{"compound": "monoclinic HfO2", "space_group": "P21/c", "system": "Mg on Hf's site next to Sc on Hf's site, charge 0, spin 1/2, about C1 symmetry, nucleus: O with 3 Hf at 2.05 to 2.12 Å, 3.26 Å from the atom with the most spin", "method": "r2SCAN on HSE06 geometries", "remark": "in a test radical the isotropic part was over 25% off the all-electron value", "a_iso(¹⁷O) [MHz]": -14.4, "anisotropic part b of the ¹⁷O hyperfine interaction (A∥ = a_iso + 2b) [MHz]": -12.4}